Calculations on interstitial Zn in α-Al2O3 in R-3c (in the growth that favours it most, with chemical potentials relative to the elements of 0 eV for Zn) with r2SCAN with HSE06 band edges (remark: a lower state may be missing; an unsure finite-size correction; not checked against measurements) yield a charge-state -4 formation energy (E_F at the VB maximum) of 42.54 eV.